Simulation summary

orthorhombic PbLu2O4 [Cmcm, #63] by an optimally tuned hybrid (PBE-based, with a spin-orbit correction) => calculated direct–fundamental bandgap difference (optimally tuned hybrid functional) 0.00 eV